Calculated properties

| formula | space group | method | result |
|---|---|---|---|
| Co$_2$AlGe$_2$ (cobalt aluminum germanide) | P$\bar{3}$m1 | PET-OMat-S (machine-learned potential) | shear modulus (Hill average) 65.81 GPa; Young's modulus (Hill average) 170.8 GPa; elastic constant C11 212.3 GPa; elastic constant C12 84.48 GPa; elastic constant C13 93.17 GPa; elastic constant C33 326.7 GPa |
| Co2Ni2PdPt5Cu6 | P1 | PET-OMat-S (machine-learned potential) | shear modulus (Hill average) 61.68 GPa; Young's modulus (Hill average) 166.0 GPa; highest zone-centre vibration of the computed cell 262.7 cm⁻¹; energy of mixing from Co2Ni3Pt5Cu6 and Co2Pd3Pt5Cu6 in the P1 structure 12.08 meV/atom; Poisson's ratio (Hill average) 0.345; longitudinal speed of sound in a polycrystal 4.408 km/s |